Relaxed structures from a DFT study of interstitial H in amorphous Ga-Sn-Zn oxide (Ga:Sn:Zn = 1:2:4)

They can include metastable forms and reference structures, such as a clean host or a free molecule. Learned potentials proposed many of the starting structures, and made any amorphous part.

A periodic cell (Ga10HO95Sn20Zn40, charge +1), relaxed in HSE06:
166
Lattice="12.6092 0 0 0 12.6092 0 0 0 12.6092" pbc="T T T"
O 10.441 5.816 0.014
O 1.65 6.328 0.008
Zn 3.503 9.455 0.174
Sn 8.521 6.789 0.344
O 3.67 11.355 0.28
Zn 6.991 4.09 0.395
O 12.46 9.526 0.42
O 8.191 0.577 0.537
O 9.37 10.003 0.463
Zn 6.374 12.288 0.589
Zn 9.682 11.906 0.713
O 7.1 8.186 0.928
O 4.539 6.486 1.058
Ga 2.255 12.187 1.076
Zn 10.743 3.259 1.154
O 12.334 4.406 1.343
O 12.216 1.593 1.388
Ga 2.767 6.585 1.468
O 2.586 1.297 1.619
Sn 4.44 2.341 1.638
O 3.031 3.88 1.64
Sn 1.211 2.86 1.712
O 7.82 5.466 1.737
O 2.522 8.552 1.653
Ga 11.299 6.07 1.771
O 5.233 0.537 1.922
O 6.405 3.051 1.895
O 9.692 7.361 1.978
O 6.311 10.73 1.985
Zn 7.904 1.683 2.176
Zn 5.968 6.124 2.209
O 12.602 7.272 2.236
Zn 10.032 9.312 2.198
Sn 0.556 9.282 2.269
O 1.418 11.143 2.335
O 9.679 2.468 2.569
Ga 6.754 8.969 2.683
O 9.942 11.99 2.653
Zn 10.982 1.02 2.868
O 10.505 5.182 3.193
O 2.367 5.963 3.164
O 8.417 9.656 3.305
Zn 3.321 9.323 3.365
O 11.55 9.678 3.377
O 5.04 8.508 3.482
Sn 5.554 11.924 3.501
O 4.391 2.781 3.609
O 1.352 3.234 3.612
Ga 3.082 4.29 3.591
Sn 8.816 6.185 3.558
O 7.438 0.406 3.651
O 7.093 7.24 3.664
O 5.027 5.353 3.783
Ga 8.521 11.493 3.788
O 3.736 11.129 3.9
Zn 0.854 6.759 3.954
Zn 1.462 12.054 4.026
O 12.332 0.41 4.06
Zn 6.283 3.835 4.084
O 1.516 8.835 4.12
Zn 9.952 3.568 4.248
Zn 11.361 11.357 4.373
O 8.135 4.511 4.51
Zn 0.657 1.935 4.869
Sn 5.203 7.048 4.869
O 6.67 10.828 4.876
O 9.722 7.334 5.025
O 2.423 0.795 5.141
Zn 9.06 9.139 5.131
O 5.181 0.473 5.174
O 11.456 2.813 5.207
O 9.616 11.077 5.264
Zn 7.021 1.2 5.544
Sn 3.989 2.119 5.497
O 3.046 3.875 5.463
O 12.594 7.118 5.635
O 0.467 11.056 5.625
H 7.172 5.413 5.724
O 3.341 6.971 5.699
Zn 3.572 11.879 5.705
Sn 0.47 9.09 5.838
O 5.901 2.887 5.885
O 6.488 5.981 6.156
Zn 2.493 5.358 6.404
O 5.451 8.31 6.508
O 8.565 1.19 6.564
O 10.568 4.969 6.681
Sn 10.774 6.98 6.695
O 7.981 8.925 6.694
Sn 6.378 10.188 6.744
Zn 9.239 12.028 6.922
Sn 11.907 3.416 6.984
O 11.453 8.938 7.116
O 4.552 11.05 7.106
O 0.637 1.886 7.196
Zn 0.176 12.25 7.21
O 0.696 4.826 7.339
Zn 3.458 7.934 7.332
O 3.801 1.644 7.476
Sn 7.07 7.328 7.611
O 1.544 9.06 7.55
Zn 6.145 3.033 7.78
O 8.921 6.579 7.77
O 10.968 12.218 7.825
O 7.535 11.376 7.951
Ga 9.341 4.737 8.083
O 3.144 5.705 8.217
O 1.878 12.223 8.18
Zn 4.84 0.069 8.288
Zn 8.845 1.858 8.317
O 10.584 3.051 8.419
O 7.898 3.656 8.373
Zn 2.885 10.562 8.498
Sn 2.113 1.571 8.59
O 11.442 6.908 8.67
O 6.599 8.952 8.796
O 6.255 1.257 8.944
O 6.307 6.115 9.003
Sn 12.551 8.643 8.963
O 3.805 8.778 8.991
Sn 1.328 5.269 9.155
Zn 8.238 9.914 9.229
Ga 4.624 5.428 9.283
O 5.185 3.693 9.427
O 1.963 3.402 9.575
O 1.387 7.217 9.6
O 12.569 10.502 9.738
O 4.419 11.225 9.678
Sn 10.905 12.068 9.794
O 9.062 0.635 9.893
Zn 7.241 12.311 9.91
O 12.272 1.072 10.015
O 9.554 4.951 9.987
Ga 5.379 9.65 10.047
O 9.893 10.329 9.95
Zn 7.467 4.764 10.139
O 3.417 1.26 10.211
Zn 11.014 3.376 10.265
Ga 3.046 7.858 10.413
O 12.322 4.985 10.467
Sn 10.68 6.452 10.611
Sn 5.588 2.154 10.668
O 3.867 6.214 10.744
O 6.963 10.509 10.848
O 11.804 8.088 10.912
Zn 3.958 12.239 11.233
Zn 2.762 2.786 11.326
O 7.337 3.011 11.34
O 9.142 7.695 11.255
O 5.885 0.337 11.441
O 2.081 9.116 11.384
O 4.775 8.658 11.495
Zn 8.801 1.638 11.609
Zn 10.415 9.376 11.582
Zn 0.699 10.617 11.551
O 10.611 2.508 11.928
O 7.036 5.749 11.861
O 10.997 12.204 11.874
Sn 12.324 1.145 12.009
Zn 5.353 6.816 11.967
O 1.082 2.828 12.231
O 4.493 2.805 12.236
Zn 0.557 4.816 12.239
Zn 0.691 7.922 12.22
O 1.201 12.384 12.17
Zn 7.55 9.704 12.438

A periodic cell (Ga10HO95Sn20Zn40, charge +1), relaxed in r2SCAN:
166
Lattice="12.6092 0 0 0 12.6092 0 0 0 12.6092" pbc="T T T"
O 10.404 5.661 0.039
Zn 3.52 9.449 0.193
Zn 6.946 4.081 0.292
Sn 8.516 6.743 0.344
O 3.68 11.351 0.292
O 12.449 9.512 0.406
O 8.136 0.501 0.474
O 9.397 10.007 0.46
Zn 6.298 12.157 0.548
Zn 9.673 11.914 0.718
Zn 10.686 3.512 0.888
O 7.121 8.176 0.884
O 4.62 6.403 1.124
Ga 2.25 12.192 1.066
O 12.367 4.462 1.303
O 12.128 1.665 1.372
Ga 2.832 6.542 1.478
O 2.538 1.303 1.613
Sn 4.397 2.357 1.622
O 2.977 3.919 1.605
O 2.55 8.532 1.649
Sn 1.166 2.884 1.717
O 6.325 3.045 1.707
O 7.87 5.401 1.751
Ga 11.353 6.082 1.799
O 5.241 0.54 1.888
O 9.748 7.349 1.945
Zn 7.637 1.616 2.035
O 6.261 10.69 1.961
O 9.497 2.597 2.236
Zn 10.034 9.305 2.183
Zn 5.984 5.8 2.295
O 0.048 7.268 2.271
Sn 0.553 9.281 2.266
O 1.4 11.149 2.317
Ga 6.74 8.911 2.644
O 9.909 12.105 2.657
Zn 10.924 1.146 2.832
H 9.193 3.327 2.807
O 10.552 5.164 3.203
O 2.438 5.976 3.196
Zn 3.319 9.342 3.347
O 8.409 9.661 3.258
O 11.531 9.712 3.357
Sn 8.836 6.213 3.536
O 5.029 8.528 3.473
Sn 5.527 11.927 3.482
O 7.414 0.434 3.608
O 4.224 2.711 3.582
O 1.289 3.297 3.621
Ga 3.081 4.264 3.614
O 7.09 7.214 3.63
Ga 8.489 11.506 3.775
O 5.043 5.277 3.911
O 3.697 11.148 3.894
O 12.306 0.466 3.982
Zn 0.958 6.785 4.012
Zn 1.445 12.065 4.002
O 1.52 8.863 4.116
Zn 11.336 11.42 4.312
O 8.358 4.48 4.499
Zn 0.697 1.926 4.839
Zn 10.216 3.988 4.762
O 6.695 10.864 4.845
Sn 5.126 7.087 4.881
Zn 6.509 4.41 5.037
O 9.779 7.362 4.977
Zn 9.059 9.147 5.09
O 5.175 0.473 5.17
O 2.386 0.783 5.152
O 9.612 11.076 5.235
O 11.531 2.764 5.283
Zn 7.021 1.211 5.493
Sn 3.984 2.115 5.486
O 3.002 3.857 5.506
O 12.608 7.136 5.645
O 0.441 11.1 5.589
O 3.222 7.029 5.684
Zn 3.535 11.879 5.714
Sn 0.457 9.127 5.837
O 5.891 2.859 5.977
O 6.27 6.011 6.184
Zn 2.513 5.383 6.406
O 8.559 1.174 6.527
O 5.339 8.422 6.486
O 10.615 4.939 6.611
O 7.944 8.874 6.615
Sn 10.77 7.002 6.692
Sn 6.373 10.19 6.711
Zn 9.237 12.013 6.903
Sn 12.012 3.367 7.071
O 11.437 8.965 7.127
O 4.543 11.073 7.097
O 0.672 1.812 7.23
Zn 0.179 12.249 7.2
Zn 3.444 7.966 7.325
O 0.725 4.841 7.363
O 3.819 1.613 7.481
Sn 7.027 7.268 7.543
O 1.541 9.088 7.56
O 8.92 6.537 7.701
O 10.967 12.198 7.8
Zn 6.093 2.973 7.857
O 7.557 11.344 7.941
Ga 9.335 4.705 8.032
O 3.189 5.709 8.218
O 1.879 12.165 8.176
Zn 4.876 0.04 8.267
Zn 8.793 1.812 8.299
O 7.893 3.62 8.319
O 10.565 3.034 8.384
Zn 2.905 10.539 8.498
Sn 2.141 1.511 8.616
O 11.445 6.89 8.659
O 6.625 8.897 8.783
O 6.27 1.221 8.953
O 6.357 6.086 9.044
Sn 12.554 8.64 8.971
O 3.819 8.755 9.007
Sn 1.391 5.265 9.182
Zn 8.253 9.856 9.211
Ga 4.662 5.429 9.299
O 5.15 3.666 9.446
O 1.972 3.373 9.576
O 1.409 7.221 9.615
O 4.445 11.194 9.669
O 12.562 10.505 9.759
Sn 10.902 12.034 9.779
O 9.055 0.596 9.862
O 9.557 4.92 9.945
O 9.9 10.271 9.947
Zn 7.243 12.262 9.912
O 12.266 1.077 9.994
Ga 5.396 9.602 10.032
Zn 7.489 4.739 10.103
O 3.412 1.212 10.231
Zn 11.033 3.328 10.213
Ga 3.066 7.847 10.443
O 12.336 4.956 10.467
Sn 10.697 6.402 10.609
Sn 5.566 2.114 10.683
O 3.885 6.194 10.771
O 6.975 10.474 10.833
O 11.828 8.046 10.929
Zn 3.938 12.186 11.218
Zn 2.734 2.768 11.325
O 7.348 2.981 11.266
O 9.19 7.66 11.279
O 5.864 0.284 11.431
O 2.093 9.133 11.39
O 4.781 8.637 11.515
Zn 8.77 1.59 11.581
Zn 10.455 9.354 11.601
Zn 0.708 10.617 11.556
O 7.045 5.726 11.841
O 10.569 2.484 11.851
O 10.984 12.188 11.871
Sn 12.299 1.146 12.004
Zn 5.375 6.813 12.023
O 1.05 2.823 12.214
O 4.441 2.806 12.207
Zn 0.65 4.827 12.211
Zn 0.72 7.917 12.23
O 1.195 12.387 12.159
Zn 7.591 9.695 12.416
O 1.714 6.344 12.607

A periodic cell (Ga10HO95Sn20Zn40, charge +1), relaxed in HSE06:
166
Lattice="12.6092 0 0 0 12.6092 0 0 0 12.6092" pbc="T T T"
O 10.427 5.71 0.027
O 1.71 6.337 0.005
Zn 3.511 9.452 0.176
Zn 6.964 4.091 0.304
Sn 8.524 6.746 0.344
O 3.65 11.355 0.269
O 12.475 9.513 0.41
O 8.129 0.506 0.48
O 9.399 9.997 0.456
Zn 6.29 12.184 0.56
Zn 9.652 11.902 0.725
Zn 10.717 3.445 0.943
O 7.128 8.171 0.882
O 4.612 6.401 1.124
Ga 2.233 12.189 1.062
O 12.363 4.45 1.304
O 12.114 1.667 1.372
Ga 2.828 6.546 1.477
O 2.529 1.299 1.598
Sn 4.39 2.35 1.615
O 2.965 3.897 1.589
Sn 1.167 2.868 1.692
O 6.312 3.023 1.681
O 7.871 5.409 1.741
O 2.548 8.534 1.651
Ga 11.349 6.087 1.778
O 5.217 0.535 1.906
O 9.737 7.347 1.946
Zn 7.638 1.618 2.045
O 6.257 10.694 1.971
Zn 10.029 9.302 2.183
O 9.494 2.588 2.282
Zn 5.984 5.846 2.309
O 0.037 7.277 2.254
Sn 0.561 9.285 2.264
O 1.417 11.143 2.331
Ga 6.743 8.915 2.637
O 9.902 12.094 2.662
Zn 10.929 1.116 2.847
H 9.191 3.317 2.848
O 10.553 5.179 3.187
O 2.425 5.961 3.186
Zn 3.326 9.336 3.349
O 8.402 9.664 3.26
O 11.54 9.715 3.334
Sn 8.841 6.217 3.527
O 5.04 8.514 3.477
Sn 5.532 11.92 3.482
O 7.411 0.422 3.606
O 4.215 2.73 3.565
O 1.276 3.277 3.587
Ga 3.036 4.244 3.595
O 7.11 7.221 3.62
Ga 8.488 11.501 3.78
O 5.063 5.301 3.926
O 3.723 11.133 3.906
O 12.298 0.455 4.011
Zn 0.937 6.792 3.987
Zn 1.431 12.06 4.019
O 1.512 8.861 4.119
Zn 11.334 11.396 4.328
O 8.376 4.493 4.488
Zn 0.699 1.93 4.841
Zn 10.252 4.038 4.77
Sn 5.136 7.093 4.891
O 6.694 10.875 4.857
Zn 6.526 4.431 5.042
O 9.771 7.353 4.988
O 5.178 0.49 5.145
O 2.397 0.792 5.141
Zn 9.032 9.134 5.09
O 9.604 11.067 5.236
O 11.554 2.798 5.302
Zn 7.027 1.22 5.481
Sn 3.997 2.124 5.462
O 2.974 3.833 5.486
O 12.592 7.142 5.633
O 0.431 11.076 5.605
O 3.25 7.015 5.695
Zn 3.556 11.898 5.704
Sn 0.464 9.112 5.843
O 5.893 2.871 5.973
O 6.295 6.043 6.182
Zn 2.565 5.361 6.42
O 8.548 1.162 6.541
O 5.339 8.437 6.48
O 10.625 4.955 6.63
O 7.931 8.877 6.627
Sn 10.771 7.009 6.695
Sn 6.368 10.189 6.705
Zn 9.232 12.006 6.903
Sn 12.023 3.375 7.088
O 11.454 8.951 7.131
O 4.554 11.083 7.091
Zn 0.173 12.226 7.233
O 0.674 1.826 7.25
Zn 3.45 7.996 7.31
O 3.831 1.616 7.449
O 0.727 4.841 7.371
Sn 7.036 7.272 7.553
O 1.54 9.08 7.554
O 8.924 6.547 7.701
O 10.956 12.192 7.82
Zn 6.116 2.969 7.861
O 7.536 11.33 7.938
Ga 9.348 4.723 8.044
O 3.189 5.674 8.238
O 1.886 12.184 8.181
Zn 4.881 0.044 8.268
Zn 8.825 1.827 8.294
O 7.915 3.629 8.322
O 10.586 3.056 8.397
Zn 2.916 10.554 8.5
Sn 2.173 1.528 8.576
O 11.432 6.907 8.666
O 6.624 8.871 8.792
O 6.261 1.228 8.964
O 6.357 6.071 9.026
Sn 12.563 8.628 8.969
O 3.817 8.761 9.002
Sn 1.391 5.258 9.177
Zn 8.244 9.858 9.201
Ga 4.667 5.42 9.309
O 5.156 3.661 9.452
O 1.958 3.363 9.565
O 1.411 7.209 9.597
O 12.55 10.482 9.748
O 4.458 11.19 9.665
Sn 10.875 12.043 9.79
O 9.045 0.6 9.864
Zn 7.236 12.265 9.912
O 12.212 1.054 10.015
O 9.57 4.942 9.951
Ga 5.4 9.597 10.028
O 9.885 10.292 9.952
Zn 7.495 4.744 10.108
O 3.41 1.208 10.195
Zn 11.031 3.356 10.236
Ga 3.068 7.845 10.427
O 12.347 4.972 10.463
Sn 10.701 6.42 10.614
Sn 5.568 2.121 10.688
O 3.896 6.206 10.764
O 6.974 10.471 10.824
O 11.835 8.046 10.925
Zn 3.953 12.193 11.205
Zn 2.709 2.726 11.312
O 7.337 2.986 11.271
O 9.19 7.663 11.283
O 5.864 0.296 11.43
O 2.096 9.122 11.374
O 4.782 8.642 11.508
Zn 0.706 10.61 11.541
Zn 8.765 1.593 11.583
Zn 10.458 9.36 11.587
O 7.058 5.738 11.844
O 10.561 2.491 11.865
O 10.957 12.19 11.879
Sn 12.271 1.132 12.007
Zn 5.374 6.818 12.029
O 1.026 2.805 12.206
O 4.416 2.758 12.2
Zn 0.635 4.826 12.216
Zn 0.73 7.919 12.228
O 1.156 12.383 12.175
Zn 7.608 9.667 12.389

A periodic cell (Ga10HO95Sn20Zn40, charge +1), relaxed in r2SCAN:
166
Lattice="12.6092 0 0 0 12.6092 0 0 0 12.6092" pbc="T T T"
Zn 6.487 3.962 0.032
O 10.383 5.721 0.029
Zn 3.517 9.443 0.206
Sn 8.519 6.719 0.347
O 3.724 11.331 0.328
O 12.435 9.517 0.423
O 9.364 10.016 0.441
O 8.23 0.572 0.476
Zn 9.73 11.92 0.64
Zn 6.417 12.252 0.558
O 7.107 8.118 0.932
Zn 10.759 3.249 1.038
O 4.586 6.394 1.089
Ga 2.297 12.184 1.087
O 12.242 1.594 1.329
O 12.335 4.407 1.313
Ga 2.799 6.538 1.471
O 2.624 1.304 1.595
O 3.056 3.908 1.625
Sn 4.481 2.361 1.687
Sn 1.238 2.869 1.718
O 6.468 3.072 1.698
O 2.542 8.515 1.651
Ga 11.315 6.041 1.785
O 5.287 0.544 1.883
O 7.821 5.401 1.917
H 7.708 4.427 1.971
O 9.674 7.329 1.972
O 6.335 10.698 1.951
Zn 7.894 1.708 2.108
O 0.016 7.249 2.235
Zn 10.035 9.301 2.166
Sn 0.555 9.265 2.271
O 1.42 11.133 2.313
Zn 5.918 6.066 2.363
O 9.688 2.511 2.475
O 9.966 12.003 2.59
Ga 6.775 8.934 2.706
Zn 10.987 1.047 2.801
O 2.404 5.957 3.183
O 10.583 5.234 3.27
Zn 3.328 9.334 3.336
O 8.442 9.663 3.288
O 11.533 9.671 3.363
O 5.031 8.482 3.46
Sn 5.569 11.937 3.478
O 7.456 0.433 3.606
O 4.287 2.725 3.631
O 1.343 3.258 3.623
Ga 3.129 4.282 3.634
Sn 8.9 6.254 3.707
O 7.124 7.236 3.686
Ga 8.542 11.519 3.732
O 5.022 5.325 3.927
O 3.738 11.139 3.858
O 12.336 0.418 3.991
Zn 0.895 6.749 3.981
Zn 1.468 12.051 3.992
O 1.528 8.842 4.107
Zn 10.022 3.556 4.196
Zn 11.372 11.371 4.322
O 8.331 4.524 4.579
Zn 0.666 1.922 4.848
O 6.679 10.838 4.844
Zn 6.478 4.426 5.047
Sn 5.077 7.106 4.953
O 9.829 7.46 5.04
O 2.39 0.765 5.138
O 5.177 0.479 5.176
O 11.467 2.774 5.179
Zn 9.063 9.213 5.151
O 9.629 11.12 5.232
Zn 7.009 1.22 5.505
Sn 3.947 2.113 5.543
O 3.027 3.889 5.514
O 0.474 11.069 5.584
O 3.176 7.043 5.709
O 0.027 7.115 5.663
Zn 3.549 11.862 5.679
Sn 0.496 9.099 5.846
O 5.864 2.862 5.988
O 6.224 6.017 6.237
Zn 2.439 5.39 6.406
O 8.561 1.189 6.518
O 5.297 8.441 6.521
O 7.901 8.883 6.619
O 10.596 4.976 6.66
Sn 10.802 6.995 6.722
Sn 6.348 10.209 6.726
Zn 9.232 12.035 6.906
Sn 11.913 3.4 6.96
O 11.472 8.964 7.141
O 4.511 11.074 7.103
Zn 0.202 12.293 7.125
O 0.615 1.848 7.173
O 0.696 4.82 7.354
Zn 3.408 7.946 7.379
O 3.68 1.633 7.537
Sn 7.011 7.282 7.576
O 1.555 9.081 7.584
O 8.905 6.579 7.731
Zn 6.112 2.991 7.848
O 10.993 12.218 7.779
O 7.575 11.339 7.944
Ga 9.309 4.735 8.002
O 3.155 5.752 8.217
O 1.854 12.171 8.188
Zn 4.733 0.076 8.251
Zn 8.856 1.837 8.277
O 7.896 3.627 8.302
O 10.574 3.017 8.39
Zn 2.874 10.545 8.514
Sn 1.957 1.511 8.731
O 11.452 6.903 8.685
O 6.599 8.914 8.798
O 6.227 1.18 8.878
Sn 12.554 8.652 8.988
O 3.806 8.766 9.046
O 6.345 6.095 9.088
Sn 1.341 5.275 9.169
Zn 8.237 9.848 9.236
Ga 4.635 5.433 9.281
O 5.129 3.671 9.418
O 1.991 3.429 9.618
O 1.388 7.225 9.639
O 4.409 11.218 9.686
Sn 10.948 11.995 9.737
O 9.094 0.593 9.837
O 12.579 10.513 9.774
O 12.569 1.087 9.922
O 9.537 4.935 9.938
O 9.916 10.252 9.906
Zn 7.249 12.266 9.856
Ga 5.375 9.63 10.049
Zn 7.486 4.731 10.088
Zn 10.978 3.415 10.215
O 3.424 1.269 10.311
O 12.304 4.984 10.479
Ga 3.048 7.838 10.463
Sn 5.518 2.055 10.583
Sn 10.668 6.429 10.606
O 3.893 6.195 10.778
O 6.978 10.478 10.848
O 11.795 8.071 10.943
O 7.319 2.942 11.143
Zn 2.852 2.922 11.349
O 9.124 7.656 11.257
Zn 3.944 12.19 11.262
O 5.891 0.287 11.425
O 2.081 9.114 11.421
Zn 8.795 1.625 11.533
O 4.797 8.655 11.539
Zn 10.387 9.338 11.579
Zn 0.7 10.611 11.592
O 10.658 2.465 11.829
O 11.077 12.225 11.781
Sn 12.43 1.17 11.935
O 7.03 5.683 11.917
Zn 5.382 6.839 12.01
O 1.152 2.858 12.226
O 4.618 2.933 12.226
Zn 0.59 4.816 12.222
Zn 0.687 7.906 12.245
O 1.271 12.367 12.155
Zn 7.511 9.692 12.476
O 1.684 6.324 12.604

A periodic cell (Ga10HO95Sn20Zn40, charge +1), relaxed in HSE06:
166
Lattice="12.6092 0 0 0 12.6092 0 0 0 12.6092" pbc="T T T"
Zn 6.462 3.978 0.019
O 10.407 5.728 0.049
O 1.673 6.316 0.004
Zn 3.491 9.456 0.184
O 3.669 11.35 0.275
Sn 8.532 6.712 0.353
O 12.461 9.509 0.443
O 9.344 9.976 0.444
O 8.204 0.578 0.486
Zn 6.403 12.291 0.548
Zn 9.667 11.884 0.677
O 7.108 8.095 0.937
Zn 10.739 3.292 1.082
O 4.581 6.389 1.098
Ga 2.262 12.197 1.062
O 12.35 4.408 1.326
O 12.239 1.597 1.382
Ga 2.795 6.539 1.468
O 2.617 1.314 1.551
Sn 4.469 2.36 1.646
O 3.041 3.901 1.597
Sn 1.236 2.87 1.694
O 6.448 3.066 1.669
O 2.541 8.523 1.655
Ga 11.334 6.056 1.79
O 5.265 0.545 1.878
O 7.824 5.402 1.915
O 6.337 10.688 1.936
H 7.704 4.435 1.961
O 9.673 7.324 1.974
Zn 7.893 1.719 2.112
Zn 10.039 9.295 2.17
O 0.019 7.269 2.251
Sn 0.568 9.28 2.282
O 1.43 11.149 2.322
Zn 5.921 6.086 2.376
O 9.682 2.513 2.513
O 9.95 12.001 2.615
Ga 6.786 8.924 2.702
Zn 10.971 1.039 2.83
O 2.401 5.955 3.178
O 10.584 5.243 3.255
Zn 3.344 9.324 3.333
O 8.44 9.659 3.291
O 11.545 9.688 3.351
Sn 5.587 11.924 3.445
O 5.049 8.465 3.467
O 7.456 0.417 3.589
O 4.295 2.754 3.576
O 1.358 3.243 3.592
Ga 3.103 4.275 3.607
Sn 8.916 6.265 3.705
O 7.151 7.24 3.689
O 3.777 11.126 3.835
Ga 8.539 11.506 3.752
O 5.038 5.349 3.945
O 12.317 0.413 4.032
Zn 0.91 6.783 3.989
Zn 1.435 12.05 4.016
O 1.529 8.874 4.128
Zn 10.037 3.577 4.21
Zn 11.362 11.358 4.352
O 8.354 4.555 4.586
Zn 0.678 1.927 4.833
O 6.685 10.845 4.838
Sn 5.087 7.113 4.965
O 5.198 0.486 5.118
O 2.42 0.777 5.121
Zn 6.503 4.461 5.051
O 9.838 7.45 5.055
O 11.503 2.805 5.185
Zn 9.048 9.193 5.152
O 9.617 11.101 5.248
Zn 7.038 1.224 5.467
Sn 4.003 2.115 5.456
O 3.036 3.856 5.488
O 0.462 11.075 5.638
Zn 3.591 11.875 5.628
O 3.199 7.029 5.723
O 0.028 7.15 5.67
O 5.897 2.865 5.947
Sn 0.503 9.112 5.876
O 6.233 6.048 6.25
Zn 2.521 5.356 6.425
O 8.555 1.165 6.529
O 5.284 8.463 6.507
O 7.884 8.869 6.623
O 10.628 4.996 6.674
Sn 10.815 7.001 6.735
Sn 6.345 10.192 6.699
Zn 9.229 12.019 6.922
Sn 11.938 3.426 6.955
O 4.519 11.081 7.07
O 0.649 1.883 7.201
O 11.489 8.952 7.171
Zn 0.178 12.289 7.221
O 0.724 4.822 7.342
O 3.807 1.619 7.442
Zn 3.413 7.986 7.364
Sn 7.04 7.268 7.597
O 1.561 9.114 7.601
O 8.925 6.576 7.734
Zn 6.138 3.004 7.82
O 10.964 12.208 7.834
O 7.525 11.322 7.934
Ga 9.357 4.729 8.034
Zn 4.857 0.037 8.215
O 3.157 5.719 8.246
Zn 8.845 1.851 8.274
O 7.915 3.642 8.287
O 1.844 12.25 8.267
O 10.586 3.036 8.353
Zn 2.877 10.583 8.512
Sn 2.151 1.596 8.569
O 11.46 6.897 8.697
O 6.603 8.869 8.812
O 6.258 1.199 8.877
Sn 12.551 8.643 9.01
O 3.806 8.77 9.048
O 6.357 6.071 9.082
Sn 1.338 5.268 9.156
Zn 8.211 9.856 9.227
Ga 4.648 5.428 9.299
O 5.094 3.654 9.372
O 1.973 3.394 9.578
O 1.388 7.211 9.62
O 4.437 11.213 9.653
O 12.536 10.497 9.782
Sn 10.87 12.048 9.797
O 9.05 0.614 9.864
O 9.555 4.916 9.944
O 9.867 10.296 9.935
Zn 7.243 12.269 9.896
O 12.181 1.165 10.031
Ga 5.375 9.612 10.039
Zn 7.533 4.75 10.097
O 3.458 1.281 10.236
Zn 11.161 3.168 10.177
Ga 3.044 7.834 10.449
O 12.33 4.932 10.455
Sn 5.514 2.077 10.556
Sn 10.689 6.374 10.615
O 3.91 6.213 10.778
O 6.958 10.473 10.851
O 11.788 8.036 10.95
O 7.285 2.964 11.133
Zn 3.964 12.195 11.216
Zn 2.793 2.832 11.339
O 9.143 7.61 11.261
O 5.879 0.315 11.407
O 2.07 9.102 11.4
O 4.793 8.668 11.541
Zn 8.773 1.67 11.562
Zn 10.352 9.312 11.554
Zn 0.665 10.605 11.589
O 10.596 2.49 11.908
O 7.038 5.696 11.929
O 11.016 12.167 11.862
Sn 12.318 1.129 12.024
Zn 5.381 6.858 12.029
O 1.098 2.825 12.214
O 4.584 2.907 12.198
Zn 0.581 4.805 12.222
O 1.203 12.383 12.15
Zn 0.689 7.907 12.25
Zn 7.493 9.673 12.479
